amorphous InGaZnO4 of low density (5.53 g/cm³), O atom (neighbours In at 2.15 Å (which has 6 O), In at 2.22 Å (6 O), Zn at 2.26 Å (3 O), In at 2.45 Å (5 O), In at 2.46 Å (6 O); 2.69 Å from the defect) at an O vacancy holding one H (charge 0; as H on metal; the missing O was bonded to 1 In and 2 Zn; nearest metals Zn at 1.3 Å, Zn at 2.1 Å, In at 2.1 Å, Ga at 3.1 Å and Zn at 3.7 Å) | HSE06 on r2SCAN geometries (remark: a learned potential made the glass; it may ionize in a larger cell; this form is never the stable one in HSE06) | net s spin on the atom (in its PAW sphere): 0.017 electrons | net p spin on the atom (in its PAW sphere): 0.084 electrons